Hf9Ni11 (I4/m), at 4 GPa | HSE12s | calculated band gap 0.00 eV
In2TeSe (P3m1, No. 156) | sX-LDA | conduction-band effective mass 0.08 m_0
Ta4Si3P (R-3m) | r2SCAN+SOC (remark: doubtful: it includes the strain energy of another functional's geometry) | ΔEf -0.16 eV per atom
In4Al3P2As5 (R3m) | r2SCAN | unit-cell parameter a 4.142 Å | unit-cell edge length c 71.27 Å | density ρ 4.596 g cm⁻³ | average nearest-neighbor distance 2.496 Å
lead telluride Pb2Te3 (C2/c, No. 15) | mTASK | mh* (harmonic average over directions) 0.201 m_0
Sr2HfMoO6 (Fm-3m), on the lattice of Ba2HfMoO6 | PBEsol+SOC (remark: doubtful: the cells may be in different spin or electronic states, so their differences needn't come from the stated change) | DOS within ~0.2 eV of EF 0.393 states/eV per atom
rock-salt TiC (Fm-3m, No. 225), -1% uniaxial strain along [110] | optB88-vdW | DOS within ~0.2 eV of EF 0.146 states/eV per atom
Ta5W2 intermetallic (C2/m, No. 12), -1% biaxial strain in the (001) plane | HSE06 | DOS within ~0.2 eV of EF 0.705 states/eV per atom | elastic strain energy 4.325 meV/atom | mean in-plane normal stress in the tension-positive convention -4.050 GPa
SrAg2 (P6/mmm) | r2SCAN | C13 26.86 GPa | C33 43.11 GPa | C44 19.00 GPa | Poisson's ratio νH in the Hill approximation 0.324 | polycrystalline longitudinal elastic wave velocity vl 3.215 km/s | polycrystalline shear wave velocity 1.641 km/s
CF4 (Cmc21), at 1 GPa | HSE06+D3 | unit-cell parameter a 7.215 Å | unit cell dimension b 7.612 Å | unit-cell edge length c 4.501 Å | density ρ 2.365 g cm⁻³ | average nearest-neighbor distance 1.324 Å | shortest C–neighbor distance in the first coordination shell 1.322 Å
MgHfPtZn intermetallic (P42/mmc, No. 131) | r2SCAN | density ρ 11.31 g cm⁻³ | average nearest-neighbor distance 2.806 Å
MgCu4P2 (R-3m) | r2SCAN | V/N 13.6 Å³ per atom
lanthanum ruthenium manganese silicide LaRuMnSi2 (I-4m2, No. 119) | HSE06 | DOS within ~0.4 eV of EF 0.290 states/eV per atom | spin polarization near EF 15.89 % | largest local spin magnetic moment μ_spin 3.710 μB
LiYTi2O6 (R3) | HSE06 | calculated lowest direct band-gap energy E_dir 4.873 eV
magnesium tin selenide MgSn5Se6 (C2/m, No. 12), +3.6% shear strain between [100] and [010] | SOGGA | elastic strain energy 3.129 meV/atom | shear stress τ 1.105 GPa
zirconium copper germanide ZrCuGe2 (P4/nmm, No. 129) | r2SCAN | unit-cell parameter a 3.787 Å | unit-cell edge length c 9.196 Å | density ρ 7.558 g cm⁻³ | average nearest-neighbor distance 2.601 Å
CH3N3O2S (P-1, No. 2), +3% uniaxial strain along [001] | HSE06+BSE | lowest direct exciton binding energy 4.013 eV | lowest bright exciton energy 4.335 eV
mitrofanovite Pt3Te4 (R-3m, No. 166) | r2SCAN (remark: doubtful: it includes the strain energy of another functional's geometry) | ΔEf -0.41 eV per atom
Ge2H2Cl4 (P21/c, No. 14) | PBEsol+D3(BJ) (remark: doubtful) | conduction-band effective mass 2.13 m_0
molybdenum iridium silicide MoIr5Si4 (P4/mmm, No. 123) | PBEsol | softest optical mode frequency at q = 0 (negative if unstable) -27.88 cm-1
Al2SiSe (I-42d, No. 122), at 4 GPa | DD-RSH-CAM | calculated lowest direct band-gap energy E_dir 1.875 eV
Pt3Pd2Cu intermetallic (P-3m1, No. 164), at 3 GPa | r2SCAN | V/N 14.5 Å³ per atom
PbFBr, sheet, on the lattice of PbFI | GLLB-SC | calculated lowest direct band-gap energy E_dir 5.813 eV
potassium lithium cadmium selenide KLiCdSe2 (C2/m, No. 12) | r2SCAN+rVV10 | conduction-band effective mass 0.23 m_0